Calculations on the initial uptake of tricarbonyl(trimethylenemethane)ruthenium after the inhibitor aniline (100 Pa; a layer with a one-molecule gap in each cell wherever it stays) on clean Mo(110) vs. amorphous SiO2 with 4.1 OH/nm² (precursor gas at 10 Pa) with transition-state theory on optB88-vdW//r2SCAN+rVV10 (no better than guessing on published processes) (remark: r2SCAN+rVV10 missed its lab check on sticking probabilities; first steps on ideal surfaces, not a film's selectivity; one patch of a glass that a learned potential made; the limits are for a further step that takes 1 s or no time; the reference surface relaxed to a lower form; the slab has a lower form; this approach missed its lab check on selectivity; uptake on Mo(110) may be too high) yield a minimum log10 ratio of the uptake rate on Mo(110) to that on SiO2 at 250 °C of 4.7, a minimum log10 ratio of the uptake rate on Mo(110) to that on SiO2 at 350 °C of 4.8, a log10(uptake rate on Mo(110) / uptake rate on SiO2) at 250 °C, upper limit of 6.9 and a log10(uptake rate on Mo(110) / uptake rate on SiO2) at 350 °C, upper limit of 8.7.